Calculated properties

Ga2InAg3Se6 in I-4 was studied in G0W0@r2SCAN, where its hole complexity factor (G0W0) equals 1.0, its minimum directional hole effective mass (G₀W₀) equals 0.39 m_0, its G₀W₀ quasiparticle hole mass in the direction of largest mass equals 0.79 m_0, its assured hole Fermi-surface complexity factor Nv*K* at the G₀W₀ level equals 1.0 and its assured valence-band density of states effective mass in the G0W0 approximation equals 0.60 m_0.
Within G0W0@r2SCAN, InLiS2 in Pna21 is found to have a hole complexity factor (G0W0) of 1.2, a minimum directional hole effective mass (G₀W₀) of 1.28 m_0, a G₀W₀ quasiparticle hole mass in the direction of largest mass of 2.01 m_0, an assured hole Fermi-surface complexity factor Nv*K* at the G₀W₀ level of 1.2 and an assured valence-band density of states effective mass in the G0W0 approximation of 1.68 m_0.
Within G0W0@r2SCAN, tetragonal InAgS2 is found to have a hole complexity factor (G0W0) of 1.0, a minimum directional hole effective mass (G₀W₀) of 0.49 m_0, a G₀W₀ quasiparticle hole mass in the direction of largest mass of 0.94 m_0, an assured hole Fermi-surface complexity factor Nv*K* at the G₀W₀ level of 1.0 and an assured valence-band density of states effective mass in the G0W0 approximation of 0.72 m_0.
GaAl3N4 in Pm was studied in G0W0@r2SCAN, where its hole complexity factor (G0W0) equals 1.9, its minimum directional hole effective mass (G₀W₀) equals 1.09 m_0, its G₀W₀ quasiparticle hole mass in the direction of largest mass equals 3.26 m_0, its assured hole Fermi-surface complexity factor Nv*K* at the G₀W₀ level equals 1.9 and its assured valence-band density of states effective mass in the G0W0 approximation equals 2.64 m_0.
Ca3Ga3NbSi2O14 in P321 was studied in G0W0@r2SCAN, where its hole complexity factor (G0W0) equals 2.7, its G₀W₀ quasiparticle hole mass in the direction of largest mass equals 11.24 m_0, its assured hole Fermi-surface complexity factor Nv*K* at the G₀W₀ level equals 2.7 and its assured valence-band density of states effective mass in the G0W0 approximation equals 3.51 m_0.
InSbTe3 in R3m was studied in G0W0@r2SCAN, where its hole complexity factor (G0W0) equals 3.0, its minimum directional hole effective mass (G₀W₀) equals 0.26 m_0, its G₀W₀ quasiparticle hole mass in the direction of largest mass equals 0.31 m_0, its assured hole Fermi-surface complexity factor Nv*K* at the G₀W₀ level equals 3.0 and its assured valence-band density of states effective mass in the G0W0 approximation equals 0.58 m_0.
In2AlN3 in Cmc21 was studied in G0W0@r2SCAN, where its hole complexity factor (G0W0) equals 1.3, its minimum directional hole effective mass (G₀W₀) equals 1.35 m_0, its G₀W₀ quasiparticle hole mass in the direction of largest mass equals 1.87 m_0, its assured hole Fermi-surface complexity factor Nv*K* at the G₀W₀ level equals 1.3 and its assured valence-band density of states effective mass in the G0W0 approximation equals 1.88 m_0.
Within G0W0@r2SCAN, Mg2SeS in R-3m is found to have a hole complexity factor (G0W0) of 1.8, a minimum directional hole effective mass (G₀W₀) of 0.46 m_0, a G₀W₀ quasiparticle hole mass in the direction of largest mass of 6.65 m_0, an assured hole Fermi-surface complexity factor Nv*K* at the G₀W₀ level of 1.8 and an assured valence-band density of states effective mass in the G0W0 approximation of 0.99 m_0.
SnZr3O8 in P-43m was studied in G0W0@r2SCAN, where its hole complexity factor (G0W0) equals 10.0, its minimum directional hole effective mass (G₀W₀) equals 3.80 m_0, its G₀W₀ quasiparticle hole mass in the direction of largest mass equals 3.80 m_0, its assured hole Fermi-surface complexity factor Nv*K* at the G₀W₀ level equals 10.0 and its assured valence-band density of states effective mass in the G0W0 approximation equals 13.56 m_0.
MgZn3O4 in Cm was studied in G0W0@r2SCAN, where its hole complexity factor (G0W0) equals 1.4, its minimum directional hole effective mass (G₀W₀) equals 1.42 m_0, its G₀W₀ quasiparticle hole mass in the direction of largest mass equals 3.71 m_0, its assured hole Fermi-surface complexity factor Nv*K* at the G₀W₀ level equals 1.4 and its assured valence-band density of states effective mass in the G0W0 approximation equals 2.36 m_0.
Within G0W0@r2SCAN, Sr3Ga3TaSi2O14 in P321 is found to have a hole complexity factor (G0W0) of 4.5, a minimum directional hole effective mass (G₀W₀) of 1.01 m_0, a G₀W₀ quasiparticle hole mass in the direction of largest mass of 22.71 m_0, an assured hole Fermi-surface complexity factor Nv*K* at the G₀W₀ level of 4.2 and an assured valence-band density of states effective mass in the G0W0 approximation of 5.84 m_0.
Sr3Sc4O9 in R3 was studied in G0W0@r2SCAN, where its hole complexity factor (G0W0) equals 0.9, its minimum directional hole effective mass (G₀W₀) equals 4.67 m_0, its G₀W₀ quasiparticle hole mass in the direction of largest mass equals 13.31 m_0, its assured hole Fermi-surface complexity factor Nv*K* at the G₀W₀ level equals 0.9 and its assured valence-band density of states effective mass in the G0W0 approximation equals 3.92 m_0.
Within G0W0@r2SCAN, SrLiSb in Pnma is found to have a hole complexity factor (G0W0) of 1.0, a minimum directional hole effective mass (G₀W₀) of 0.20 m_0, a G₀W₀ quasiparticle hole mass in the direction of largest mass of 0.60 m_0, an assured hole Fermi-surface complexity factor Nv*K* at the G₀W₀ level of 1.0 and an assured valence-band density of states effective mass in the G0W0 approximation of 0.34 m_0.
Within G0W0@r2SCAN, InKTe2 in I4/mcm is found to have a hole complexity factor (G0W0) of 3.1, a minimum directional hole effective mass (G₀W₀) of 1.04 m_0, a G₀W₀ quasiparticle hole mass in the direction of largest mass of 1.04 m_0, an assured hole Fermi-surface complexity factor Nv*K* at the G₀W₀ level of 3.1 and an assured valence-band density of states effective mass in the G0W0 approximation of 2.23 m_0.
WZn3N4 in Pmn21 was studied in G0W0@r2SCAN, where its hole complexity factor (G0W0) equals 0.9, its minimum directional hole effective mass (G₀W₀) equals 1.12 m_0, its G₀W₀ quasiparticle hole mass in the direction of largest mass equals 1.66 m_0, its assured hole Fermi-surface complexity factor Nv*K* at the G₀W₀ level equals 0.9 and its assured valence-band density of states effective mass in the G0W0 approximation equals 1.31 m_0.
HfGeO4 in I41/amd was studied in G0W0@r2SCAN, where its hole complexity factor (G0W0) equals 3.2, its minimum directional hole effective mass (G₀W₀) equals 2.03 m_0, its G₀W₀ quasiparticle hole mass in the direction of largest mass equals 4.83 m_0, its assured hole Fermi-surface complexity factor Nv*K* at the G₀W₀ level equals 1.7 and its assured valence-band density of states effective mass in the G0W0 approximation equals 4.39 m_0.